Calculated properties

Q: What does DFT-LDA give for Ni3Cu (Pmmn)?
A: The net magnetic moment is 0.3 μB per atom.